Formula  Case  Method  Remark  Result
gas-phase reaction AlH3(PH3) → AlH3 + PH3  -  a collision-limit estimate on ωB97M(2)//PBE0-D3(BJ)  not checked against measurements  upper limit of log10 k∞ (k∞ in s⁻¹) at 200 °C 10.3; upper limit of log10 k∞ (k∞ in s⁻¹) at 300 °C 11.3; upper limit of log10 k∞ (k∞ in s⁻¹) at 400 °C 11.9
two-atom system of uncharged B and Nb in free space  lowest-lying electronic state obtained  scalar-relativistic r2SCAN  -  HOMO energy at 0.4 Å -4.29 eV; HOMO energy at 0.45 Å -3.86 eV; HOMO energy at 0.5 Å -3.44 eV; HOMO energy at 0.6 Å -2.92 eV; HOMO energy at 0.7 Å -2.82 eV; HOMO energy at 0.8 Å -2.81 eV
gas-phase silylation MoH2Cp2 + Si2H6 → MoH(SiH3)Cp2 + SiH4  -  ωB97M-V//ωB97X-D3(BJ)  not checked against measurements  298 K reaction enthalpy -44.9 kJ mol⁻¹; ΔGr at 1 bar and 100 °C -36.6 kJ mol⁻¹; ΔGr at 1 bar and 200 °C -34.1 kJ mol⁻¹; ΔGr at 1 bar and 300 °C -31.5 kJ mol⁻¹; ΔGr at 1 bar and 400 °C -28.8 kJ mol⁻¹
bare (111) face of copper  RuO4 adsorbed on a full inhibitor layer of 3-hexyne (bound by hexyne → C6H9* + ½ H2; 2.7 per nm²), less one molecule per cell,, 1.48 nm² supercell, gas pressure 10 Pa  transition-state theory on rev-vdW-DF2//r2SCAN+rVV10  not checked against measurements; with estimated vibrations  common logarithm of the fraction of sites occupied by the intact molecule at equilibrium at 250 °C, disregarding reactions 0.0
gas-phase dissociative ionization e⁻ + B(iPr)Cl2 → B(iPr)Cl⁺ + Cl + 2 e⁻  -  B2GP-PLYP-D3(BJ)//ωB97X-D3(BJ)  not checked against measurements  thermochemical reaction threshold ΔE(0 K) 11.57 eV
a-SiO₂ (4.1 OH/nm²)  C atom (in a molecule with no bond to the surface; bonded to 2 H and 2 C) of intact adsorbed Si(nPr)(OMe)3, adsorbate coverage of 0.69 per nm²  HSE06 ΔSCF on r2SCAN+rVV10 geometries  not checked against measurements; one small patch, and a learned potential made the glass; the surface is metastable, as it has a lower form  core-level C 1s binding-energy shift (relative to C bonded to 2 H and 2 C in gaseous Si(nPr)(OMe)3) -0.51 eV
gas-phase silylation reaction WO₂Cl₂ + Si₂H₆ → WO₂(SiH₃)Cl + SiH₃Cl  -  CCSD(T)//ωB97X-D3(BJ)  not checked against measurements  298 K reaction enthalpy 25.2 kJ mol⁻¹
gas-phase reaction TiCl3(OtBu) → TiCl3 + OtBu  -  PBE0-D3(BJ)  not checked against measurements  enthalpy of bond dissociation at 298 K 392.9 kJ mol⁻¹; reaction entropy change at 298 K, 1 bar 171 J/(mol K)